1. Ba4CoFeN4 (barium cobalt iron nitride) (No. 123): r2SCAN meta-GGA V/N 28 Å3/atom
2. SrCu2Ni2F12 (Pn-3), (100) surface: r2SCAN+U surface formation energy 0.6 J/m2